surface step CCHCHCHC* + O* → CCHCCHC* + OH* on the (111) face of nickel | rev-vdW-DF2 (remark: a much lower path may exist) | C-H distance in the transition state (breaking bond) 1.44 Å | H-O distance in the transition state (forming bond) 1.27 Å | magnitude of the transition state's imaginary frequency (rigid slab) 1544 cm-1 | net Bader charge on the adsorbate in the transition state -1.69 e | zero-point correction to the forward barrier -0.20 eV
reaction Co(iPr-amd)* → Co(CH3CH(CH3)NC(CH3)NC(CH3)CH3)* + H* on Co/Si-terminated CoSi(100), iPr-amd: N,N'-diisopropylacetamidinate | rev-vdW-DF2 (remark: the barrier may be too low, as DFT didn't follow the whole path) | C-H distance in the transition state (breaking bond) 1.82 Å | magnitude of the transition state's imaginary frequency (rigid slab) 224 cm-1 | net Bader charge on the adsorbate in the transition state -0.33 e | zero-point correction to the forward barrier -0.20 eV